First-principles data

Compound & Symmetry & System & Functional & Cell volume per atom [Å³ per atom] \\
\hline
V2Si2O7 & Fd-3m & - & PET-OMat-S (machine-learned potential) & 9.0 \\
tetragonal Hf$_{5}$Ni$_{3}$ & P4/mmm & - & r2SCAN & 17.2 \\
monoclinic AsOFCl$_{2}$ & P2$_{1}$/c & at 4 GPa & rev-vdW-DF2 & 18.2 \\
AlCo3 & Pm-3m & -1.5% biaxial strain in the (001) plane & EAM (force field) & 9.6 \\